Calculated properties

cubic Pt-Hg compound PtHg7 [Fm-3m]
functional: MACE-MPA-0 (machine-learned potential)
lowest optical phonon at the zone centre (negative if imaginary): -32.60 cm⁻¹

NiGeO2 [P4/nmm]
functional: rev-vdW-DF2
density of states within about 0.2 eV of the Fermi level: 0.195 states/eV per atom

triclinic CH8N4O4Te [P-1], +1% biaxial strain in the (100) plane
functional: HSE06+D3(BJ)
calculated smallest direct gap: 4.574 eV
hole mass (harmonic mean over directions): 2.516 m_e

rhombohedral ordered TiGa0.5Al1.5 [R-3m], on the lattice of Hf2GaAl3
functional: PBEsol
elastic constant C44: 74.28 GPa
Poisson's ratio (Hill average): 0.158
longitudinal speed of sound in a polycrystal: 6.710 km/s
transverse speed of sound in a polycrystal: 4.276 km/s
elastic Debye temperature: 547.4 K

MoInO4 [Cmmm]
functional: BEEF-vdW
remark: doubtful
electron effective mass: 0.64 electron masses

triclinic ordered ZnSi0.75Ge0.25O3 [P-1], at 10 GPa
functional: r2SCAN
calculated smallest direct gap: 4.452 eV

tetragonal AgCu2PTe4 [I-42m]
functional: MACE-MPA-0 (machine-learned potential)
remark: without LO-TO splitting
highest zone-center phonon: 275 cm⁻¹

TaCr3S8 [R-3m], spins up-up-down
functional: LDA
density of states within about 0.4 eV of the Fermi level: 0.657 states/eV per atom
spin polarisation near the Fermi level: 19.01 %
largest spin moment on one atom: 1.929 μB
energy relative to the parallel start: 29.25 meV per Cr atom

rhombohedral niobium tungsten boride (NbW2B6) [R-3m]
functional: WC
remark: doubtful: it includes the strain energy of another functional's geometry
formation energy: -0.38 eV per atom

orthorhombic ordered Ta2.5Nb2.5Mn [Pmm2], Pmm2 order with 52% unlike pairs
functional: MACE-MPA-0 (machine-learned potential)
shear modulus (Hill average): 58.90 GPa
Young's modulus (Hill average): 160.3 GPa
energy relative to the Pmmm order: 11.37 meV/atom
Poisson's ratio (Hill average): 0.361
longitudinal speed of sound in a polycrystal: 4.741 km/s
transverse speed of sound in a polycrystal: 2.213 km/s

trigonal sodium lithium copper fluoride (NaLiCuF6) [P-31c]
functional: WC
remark: doubtful: it includes the strain energy of another functional's geometry
energy relative to the P312 order: -1.383 meV/atom

orthorhombic Ru-Ni-Cu compound RuNi3Cu4 [Cmm2], +3.38% shear strain between [010] and [100]
functional: r2SCAN
density of states within about 0.2 eV of the Fermi level: 0.922 states/eV per atom
spin polarisation near the Fermi level: -49.11 %
largest spin moment on one atom: 1.038 μB

rhombohedral magnesium aluminum lead oxide (MgAl2PbO6) [R3]
functional: optPBE-vdW
volume: 10.4 Å³ per atom

rhombohedral nickel monoaluminide [R-3m]
functional: HSE06
remark: doubtful: it includes the strain energy of another functional's geometry
energy relative to the CsCl type structure: 278.9 meV/atom

BiAs3Se6 [P21/m], -0.75% biaxial strain in the (001) plane
functional: GW (G0W0@r2SCAN)
calculated band gap: 0.95 eV

trigonal indium aluminum nitride (In2AlN3) [P3m1]
functional: r2SCAN
electron effective mass: 0.12 electron masses